DFT results

compound & system & theory & remark & vertical transition level for charge 0 to -1 above the VBM of 4H-SiC [eV] & Franck-Condon relaxation energy in charge state -1 after the vertical transition from 0 [eV] & vertical transition level for charge -1 to 0 above the VBM of 4H-SiC [eV] & Franck-Condon relaxation energy in charge state 0 after the vertical transition from -1 [eV] & mass-weighted atomic displacement on charge capture or emission, ΔQ (0/-1) [amu^½ Å] \\
\hline
silicon vacancy close to the interface between a SiO$_2$ overlayer and 4H-SiC(1-100) & distance to interface 1: 1.9 Å, within 4H-SiC, site coordination: 4 C & HSE06 & one site in one model; a metastable level; the defect moves or rebonds away from this site; a broken-symmetry spin state; this method missed its lab check; includes rebonding & 3.19 & 0.55 & 1.18 & 1.46 & 10.4 \\